Calculations on the gas-phase proton-transfer reaction SiHCl3 + N2H4 → SiHCl2NHNH2 + HCl with r²SCAN-D4//ωB97X-D3(BJ) yield an enthalpy of reaction at 298 K of 19.1 kJ/mol.